We ran r2SCAN+rVV10//rev-vdW-DF2 on atomic Ni adsorbed on Al/Ni-terminated NiAl(110) precovered with 7.5 Al(CH3) per nm² (cell cross-section 0.94 nm^2) (remark: the same calculation in rev-vdW-DF2 missed its lab check on clean surfaces) and found that its formation energy, Ni(s) reference is -0.39 eV and its coverage-induced change in adsorption energy from the clean surface (positive if weaker) is -1.59 eV.
We ran r2SCAN on anion-doped polar o-ZrO2 with 3.12% of the anion sites occupied by N and 1.56% of the O sites vacant as charge compensation ((001) thin film biaxially strained by +2%, Zr32O61N2 simulation cell, single-domain state, x_1 along the long axis, x_3 along P measured from fluorite) (remark: not checked against measurements) and found that its elastic tensor component C44 is 76 GPa, its elastic tensor component C55 is 59 GPa and its elastic tensor component C66 is 88 GPa.
When an unsupported (001) nanosheet comprising 6 cationic layers of orthorhombic Pca21-HfO2 (4 H2O added per 26 Å² cell on each of the two surfaces, polar c axis, (+) and (−) faces those of the as-cut slab) is calculated with r2SCAN+rVV10 (remark: not checked against measurements; the film left that phase as it relaxed, and what it became depends on the search), the surface excess energy per unit area relative to the parent crystal and gaseous H2O at 0 K, averaged over both sides is -1.038 J/m2 and the E − E_ref (ref.: bulk monoclinic P21/c with isolated H2O at 0 K) is -238.2 meV per cation.
We ran HSE06 on magnesium at the aluminum position in monoclinic Al3YN4 [Cm] (ordered-alloy cell, site 2a, N coordination number 4, mean interatomic distance to these N atoms 1.95 Å) (remark: the host's gap may be too narrow; not checked against measurements) and found that its (+1/−1) transition level above the valence band is 0.85 eV and its (+1/−1) transition level below the conduction band is 2.89 eV.
We ran ωB97M-V//ωB97X-D3(BJ) on removal of one neutral oxygen atom from RuOI⁺ in vacuum to leave RuI⁺ (remark: not checked against measurements; a ground state's spin is unsure; spin-contaminated) and found that its dissociation energy (T = 0 K) is 3.46 eV.
We ran transition-state theory with Eckart tunneling on PBE0-D3(BJ)//ωB97X-D3(BJ) on the Zn(CH2)(CH3) + H2 abstraction channel of the gas-phase H + Zn(CH3)2 reaction and found that its decadic logarithm of the reaction rate constant in cm³ per molecule per second at 100 °C in the high-pressure limit is -13.4, its decadic logarithm of the reaction rate constant in cm³ per molecule per second at 200 °C in the high-pressure limit is -12.8, its decadic logarithm of the reaction rate constant in cm³ per molecule per second at 300 °C in the high-pressure limit is -12.3 and its decadic logarithm of the reaction rate constant in cm³ per molecule per second at 400 °C in the high-pressure limit is -12.0.
When InP (F-43m) with Ge on 3.12% of the P sites (6.1×10²⁰ cm⁻³) (periodic array of neutral dopants, at the undoped r2SCAN+rVV10 lattice, no spin-orbit coupling) is calculated with LAK on r2SCAN geometries (remark: not checked against measurements), the hole Fermi energy Ev − EF of the undoped host at equal hole density in the rigid-band approximation is 0.166 eV and the electronic density of states at EF from the undoped band structure, held rigid with the same number of valence band holes is 5.7e+21 per eV per cm³.
When an isolated slab with 8 metal-atom layers built from bulk P42/nmc Hf0.5Zr0.5O2 in the (001) orientation (indexed on a 3.6 × 3.6 × 5.2 Å cell, Hf and Zr in alternate planes, in-plane lattice relaxed, with areas as cut, bare) is calculated with PBEsol on r2SCAN+rVV10 geometries (remark: not checked against measurements; the film left that phase as it relaxed, and what it became depends on the search), the surface excess energy per unit area relative to the parent crystal, averaged over both sides is 0.904 J/m2, the total energy relative to the bulk m-phase (P21/c) is 287.4 meV per cation and the absolute difference in E_vac between the top and bottom surfaces is 0.01 eV.